Q: What does r²SCAN+rVV10 give for a free-standing (001) slab of tetragonal (P42/nmc) Hf0.5Zr0.5O2 with 6 cation layers (indexed on a 3.6 × 3.6 × 5.2 Å cell, Hf and Zr in alternate planes, 1×2 cell, bare) (remark: the same calculation in HSE06 missed its lab check; it may have no barrier to the lower form; only metastable; the k-mesh can miss a band edge)?
A: The ionisation energy I from bulk Ev (mean of top and bottom faces) is 8.22 eV.

Task: estimate the r²SCAN+rVV10 result for a vacuum-separated HfO2 (100) slab containing 6 cation planes and constructed from the nonpolar orthorhombic structure (space group Pbcn) (indexed on a 4.9 × 5.7 × 5.2 Å cell, in-plane lattice relaxed, with areas as cut, bare) (remark: the same calculation in HSE06 missed its lab check; the k-mesh can miss a band edge).
Answer: ionisation energy I from bulk Ev (mean of top and bottom faces) 8.33 eV

Q: What does one-shot HSE06 on r²SCAN+rVV10 orbitals and geometries give for an isolated slab with 4 metal-atom layers built from bulk ferroelectric Pca21 ZrO2 in the (111) orientation (polar axis c, with 1 × (F⁻ added on the positive face and O replaced by F on the negative face) per 46 Å² cell) (remark: not checked against measurements; the k-mesh can miss a band edge)?
A: The ionization potential of the positively poled surface is 8.07 eV, the IE of the P⁻ face is 7.77 eV, the E_vac − E_CBM at the positive polar face is 2.61 eV, the electron affinity χ of the negatively poled surface is 2.30 eV and the computed band gap Eg (counting any surface states) is 5.47 eV.